DFT results

a-InGaZnO4 (low density, 4.75 g/cc), O atom (bonded to 2 Ga and 1 Zn; 3.91 Å from the defect) at interstitial H (charge -1; as H on metal; nearest metals Ga at 1.6 Å, In at 2.6 Å, Zn at 2.7 Å, In at 3.4 Å and Ga at 3.6 Å) by LAK on r2SCAN geometries (remark: such values missed their lab check; a learned potential made the glass; usually not the lowest form at this charge) => nuclear quadrupole coupling constant C_Q of ¹⁷O -4.58 MHz